| Compound | Space group | Case | Theory | Remark | Result |
|---|---|---|---|---|---|
| bilayer of WSSe (S-W-Se from the bottom) on WSSe (Se-W-S from the bottom) midway between AbA BcB and AbA CaC stacking | - | planes listed from the bottom, A/B/C for anions, doped via symmetric top and back gates, Fermi-Dirac smearing of 300 K, atomic coordinates frozen | rev-vdW-DF2 | not checked against measurements | F_elec w.r.t. AbA BcB stacking at a 2D hole density of 3×10¹³ cm⁻² 17.95 meV per unit cell; F_elec w.r.t. AbA BcB stacking at a 2D hole density of 1×10¹³ cm⁻² 17.27 meV per unit cell; F_elec w.r.t. AbA BcB stacking at a 2D hole density of 0.3×10¹³ cm⁻² 16.96 meV per unit cell; electronic free energy relative to AbA BcB stacking with no carriers 16.81 meV per unit cell; electronic free energy with respect to AbA BcB stacking under electron doping of 0.3×10¹³ cm⁻² 16.83 meV per unit cell; electronic free energy with respect to AbA BcB stacking under electron doping of 1×10¹³ cm⁻² 16.84 meV per unit cell |
| gas-phase ion-pair formation e⁻ + Zr(NEtMe)2 → Zr(NEtMe)⁻ + NEtMe⁺ (rearranged) + e⁻ | - | - | PBE0-D3(BJ)//ωB97X-D3(BJ) | not checked against measurements; a ground state's spin is unsure | thermodynamic threshold energy at 0 K 8.60 eV |
| diamond cubic Si | Fd-3m | scandium interstitial defect (Sc(i)), charge +1, spin 1, about C3v symmetry, nucleus: Si with 4 Si at 2.35 to 2.48 Å and 1 Sc at 2.77 Å, 2.77 Å from the atom with the most spin, mean of 3 alike | DD-PBE0 on HSE06 geometries | the ground state is unsure; the isotropic part lacks core polarization | isotropic hyperfine interaction with the ²⁹Si nucleus 3.56 MHz; anisotropic ²⁹Si hyperfine constant b (A∥ = a + 2b) -1.53 MHz |
| trifluoroacetylacetone (enol) adsorbed on amorphous SiO2 with 4.1 OH per nm² | - | coverage 0.69 per nm², intact | r2SCAN+rVV10 | one small patch, and a learned potential made the glass; the surface is metastable, as it has a lower form | net charge of the adsorbed species by Bader partitioning 0.01 e; VL shift upon adsorption -0.18 eV |
| gaseous Si(OMe)4 | - | name: tetramethoxysilane | B2GP-PLYP-D3(BJ)//ωB97X-D3(BJ) | not checked against measurements | IE_v 10.26 eV; AIE 9.60 eV |
| Ca5Ir | Pnma | r2SCAN structure, axes c < a < b | LAK + Boltzmann transport with a constant mean free path | not checked against measurements | transverse orbital magnetoresistance ratio averaged over three axes for field times mean free path of 100 T nm 7.0 %; transverse orbital magnetoresistance ratio averaged over three axes for field times mean free path of 1000 T nm 110 %; three-axis-averaged longitudinal orbital magnetoresistance at Bλ = 100 T·nm 4.5 %; three-axis-averaged longitudinal orbital magnetoresistance at Bλ = 1000 T·nm 49 % |
| amorphous Ga2O3 (a-Ga2O3) | - | Ga atom (with a share of the trapped electrons; neighbours O at 1.98, 1.99 and 2.20 Å; nearest metal Ga at 2.96 Å; 1.98 Å from the defect) at interstitial H (charge -1; as a hydroxyl; nearest metals Ga at 2.0 Å, Ga at 2.5 Å, Ga at 2.5 Å, Ga at 3.1 Å and Ga at 3.7 Å) | LAK on r2SCAN geometries | such values missed their lab check; a learned potential made the glass; metals trap two of the electrons, and in HSE06 such forms are almost never as stable as charge +1 | C_Q(⁷¹Ga) 33.4 MHz; EFG asymmetry parameter η 0.83 |
| gas-phase reaction IrO3 → IrO2 + O | - | - | a collision-limit estimate on r2SCAN-D4//PBE0-D3(BJ) with Lindemann falloff | not checked against measurements | log10 of the upper-bound rate coefficient in s⁻¹ (300 °C, 100 Pa N2 buffer gas) -30.0 |
| surface reaction pentane-2,4-dionate(a) → CH3CCHC(CH3)O(a) + O(a) over Al/Rh-terminated RhAl(110) | - | acac: acetylacetonate | harmonic transition-state theory on optB88-vdW//rev-vdW-DF2 | the same calculation in rev-vdW-DF2 missed its lab check on barriers | base-10 logarithm of the forward reaction rate constant in s⁻¹ at 200 °C 9.9; base-10 logarithm of the forward reaction rate constant in s⁻¹ at 300 °C 10.4; base-10 logarithm of the forward reaction rate constant in s⁻¹ at 400 °C 10.7; log₁₀(k_−1/s⁻¹), reverse step, per site with θ = 1 for each reacting adsorbate, T = 300 °C 7.7 |
| InGaZnO4 | P2/m | Hf on In's site next to a vacancy of O, with its cations ordered, on the In site with 6 O neighbours at a mean 2.19 Å and the O site with 1 Ga + 3 In neighbours at a mean 2.15 Å, net spin 1 μB at charge +2 and 0 μB at charge +1, in a metastable form at charge +1 | r2SCAN | one charge is never the lowest (negative U); the pair isn't bound at some charges | ΔQ in the one-dimensional configuration coordinate diagram (+2/+1) 4.19 amu^½ Å; largest shift in atomic position between the relaxed +2 and +1 charge states 0.23 Å |
| clean Cu(111) | - | reaction C11H19O2* + H2 → Hthd + H* at a full inhibitor layer of 2,2,6,6-tetramethyl-3,5-heptanedione (enol) (bound by Hthd → C11H19O2* + ½ H2; 1.3 per nm²), cell footprint 1.48 nm² | optB88-vdW//r2SCAN+rVV10 | r2SCAN+rVV10 missed its lab check on layers' densities and losses | reaction barrier from the adsorbed state 0.38 eV; apparent barrier (transition state vs. separated reactants) 0.40 eV; adsorbed-product state energy with respect to the isolated reactants -0.76 eV; reaction energy between isolated reactants and isolated products 0.53 eV; product desorption energy 1.28 eV |
| Pt3Ti | Pm-3m | (111) coherent twin boundary | LDA on r2SCAN geometries | not checked against measurements | planar fault energy -47.1 mJ/m² |